tetragonal Ho2MgGe2 (space group P4/mbm), element: Mg | r2SCAN, with a core hole | mean Mg 2p3/2 binding energy with a core hole: 49.42 eV | range of the Mg 2p3/2 binding energies over the sites: 0.00 eV
rhombohedral Ho3Mg2P4 (space group R-3m), element: Mg | r2SCAN, with a core hole | mean Mg 2p3/2 binding energy with a core hole: 50.73 eV | range of the Mg 2p3/2 binding energies over the sites: 0.00 eV
Ho2MgNi2 (space group P4/mbm), element: Mg | r2SCAN, with a core hole | mean Mg 2p3/2 binding energy with a core hole: 48.61 eV | range of the Mg 2p3/2 binding energies over the sites: 0.00 eV